First-principles data

r2SCAN on r2SCAN+rVV10 geometries gives a surface O atom (bonded to Al, and to Hf of the adsorbate; level with the adsorbate-free surface's top heavy atom) beside reacted Hf(NMe2)4 (split into C6H18HfN3 (on O) and C2H7N (with H from the slab, with no bond to the surface)) on (10-10) surface of AlN with one OH group bound to each outermost aluminum atom and one hydrogen atom to each outermost nitrogen atom (adsorption density 1.08 nm⁻²) (remark: the surface is metastable, as it has a lower form; other products may be lower) a ground-state partial charge on O from Bader analysis of -1.48 e and an atoms-in-molecules (AIM) charge on O with the core vacancy present and its charge counted of -0.85 e.

r2SCAN on r2SCAN+rVV10 geometries gives an O atom (bonded to O, and to Ga of the surface) of intact adsorbed O3 on clean GaN(10-10) (adsorption density 1.01 nm⁻²) (remark: at best metastable, as a reacted form is lower) a ground-state partial charge on O from Bader analysis of -0.56 e.

DFT-r2SCAN predicts that a pair made of Mg on the Al site and Cu at an interstitial site in α-Al2O3 (net charge 0 e) has a Bader atomic charge at a single O site (distance to defect centre: 4.6 Å) of -1.68 e.

r2SCAN on r2SCAN+rVV10 geometries predicts that a surface O atom (bonded to Ga, and to Sn of the adsorbate; 0.7 Å above the adsorbate-free surface's top heavy atom) beside the adsorbed product of the step O-H* + O-Sn(NMe2)3* → (O)2Sn(NMe2)2* + HNMe2 (earlier: Sn(NMe2)4 binds at O-H and loses NMe2 as HNMe2) on amorphous InGaZnO4 with 6.9 OH groups/nm² (adsorption density 0.86 nm⁻²) (remark: one small patch, and a learned potential made the glass; the surface is metastable, as it has a lower form; the product may have lower forms) has a ground-state partial charge on O from Bader analysis of -1.21 e and an atoms-in-molecules (AIM) charge on O with the core vacancy present and its charge counted of -0.74 e.

DFT-r2SCAN gives a pair made of Zr on the La site and a La monovacancy in A-type La2O3 (net charge -2 e) a Bader atomic charge at a single O site (distance to defect centre: 1.4 Å) of -1.32 e, a Bader atomic charge at a single O site (distance to defect centre: 1.9 Å) of -1.39 e, a Bader atomic charge at a single O site (distance to defect centre: 3.0 Å) of -1.37 e, a q_Bader(O) averaged over 2 atoms 3.1 Å from the defect center of -1.35 e, a Bader atomic charge at a single La site (distance to defect centre: 3.2 Å) of 2.08 e and a Bader atomic charge at a single O site (distance to defect centre: 3.6 Å) of -1.42 e.

DFT-r2SCAN predicts that a pair made of N on the O site and an Al monovacancy in rhombohedral perovskite LaAlO3 (net charge +2 e) has a q_Bader(O) averaged over 2 atoms 1.7 Å from the defect center of -0.75 e, a Bader atomic charge at a single O site (distance to defect centre: 2.5 Å) of -1.44 e, a Bader atomic charge at a single O site (distance to defect centre: 2.6 Å) of -1.45 e, a Bader atomic charge at a single Al site (distance to defect centre: 2.6 Å) of 2.48 e, a q_Bader(O) averaged over 2 atoms 2.8 Å from the defect center of -1.56 e and a q_Bader(La) averaged over 4 atoms 2.9 Å from the defect center of 2.15 e.

r2SCAN on r2SCAN+rVV10 geometries predicts that a surface O atom (bonded to H and 3 Zn; donating an H bond to O; 1.6 Å below the adsorbate-free surface's top heavy atom) beside reacted EtSH (split into C2H5S (on Zn) and H2O (with OH from the slab, with no bond to the surface)) on hydroxylated wurtzite ZnO(10-10) with 3.0 on-top OH, 3.0 μ-OH and 3.0 H2O per square nanometre (adsorption density 0.75 nm⁻²) (remark: other products may be lower) has a ground-state partial charge on O from Bader analysis of -1.33 e and an atoms-in-molecules (AIM) charge on O with the core vacancy present and its charge counted of -0.84 e.

r2SCAN on r2SCAN+rVV10 geometries predicts that an O atom (in C3NiO3; bonded to C; one of 3 alike) of the adsorbed product of the step Ni(CO)4 → Ni(CO)3* + CO on hydroxylated monoclinic HfO2(-111), with 2.3 terminal OH and 2.3 bridging OH per nm² (coverage 0.76 per nm²) (remark: the product may have lower forms) has a ground-state partial charge on O from Bader analysis of -1.14 e and an initial-state O 1s CLS range over like atoms (max − min) of 0.11 eV.

DFT-r2SCAN predicts that a pair made of Mg on the Zr site and Ti on the Zr site in baddeleyite (ZrO2) (charge -2, atom: O with 1 Ti at 1.80 Å, 1 Mg at 2.10 Å and 1 Zr at 2.17 Å, 1.8 Å from the defect) has a ground-state q_Bader(O) of -1.20 e and a change in O Bader charge relative to the perfect crystal of 0.10 e.

DFT-r2SCAN predicts that a pair made of Hf on the Ga site and Mg on the Ga site in beta-Ga2O3 (Ga site (6 × O, 1.94–2.07 Å), q = 0) has a Bader atomic charge at a single O site (distance to defect centre: 3.3 Å) of -1.35 e, a q_Bader(O) averaged over 2 atoms 3.4 Å from the defect center of -1.33 e, a Bader atomic charge at a single O site (distance to defect centre: 3.5 Å) of -1.34 e, a Bader atomic charge at a single Ga site (distance to defect centre: 4.0 Å) of 2.00 e, a Bader atomic charge at a single Ga site (distance to defect centre: 4.2 Å) of 1.90 e and a Bader atomic charge at a single Ga site (distance to defect centre: 4.5 Å) of 2.00 e.

r2SCAN on r2SCAN+rVV10 geometries gives an O atom (in C2CoNO3; bonded to N; accepting an H bond from O) of the adsorbed product of the step Co(CO)3(NO) → Co(CO)2(NO)* + CO on (101) surface of α-cristobalite SiO2 with a single-silanol density of 4.9 nm⁻² (adsorption density 0.61 nm⁻²) (remark: the product may have lower forms) a ground-state partial charge on O from Bader analysis of -0.55 e, an atoms-in-molecules (AIM) charge on O with the core vacancy present and its charge counted of -0.42 e and a gain in QTAIM electron population of the adsorbate due to the core hole (exaggerates the charge transfer) of 0.13.

DFT-r2SCAN gives a pair made of In on the Sn site and Y on the Sn site in alpha-SnO (P4/nmm) (net charge 0 e) a q_Bader(O) averaged over 2 atoms 2.8 Å from the defect center of -1.35 e, a q_Bader(O) averaged over 2 atoms 3.0 Å from the defect center of -1.31 e, a Bader atomic charge at a single Sn site (distance to defect centre: 3.2 Å) of 1.28 e, a q_Bader(O) averaged over 2 atoms 3.8 Å from the defect center of -1.35 e, a Bader atomic charge at a single Sn site (distance to defect centre: 3.8 Å) of 1.32 e and a q_Bader(O) averaged over 2 atoms 3.9 Å from the defect center of -1.31 e.